When orthorhombic Ag2CdO(CO3) in Pmma, #51 is calculated with HSE06, the calculated band gap is 1.83 eV. When orthorhombic Nb2Fe2GeSi in Pmc2_1, #26 is calculated with r²SCAN, the shear modulus is 95 GPa and the Young's modulus is 241 GPa. We ran r²SCAN on monoclinic Ru6PdPt6Cu3Au5 in Cm, #8 and found that its bulk modulus is 222 GPa. We ran r²SCAN on the (112) surface of ZrSe in I41md and found that its surface energy is 1.37 J/m2. We ran r2SCAN+rVV10 on hexagonal RbPb4(AsO4)3 in P6_3, #173 and found that its density is 6.73 g/cm³ and its cohesive energy is 4.39 eV/atom. We ran r²SCAN on trigonal BeZrN2 in P3m1, #156 and found that its formation energy is -1.37 eV/atom. When orthorhombic K3Sr2Ca2Bi3F20 in Amm2, #38 is calculated with r²SCAN, the formation energy is -3.35 eV/atom. When orthorhombic BaGa2Se4 in Cccm, #66 is calculated with HSE06, the net magnetic moment is 0.00 μB/atom.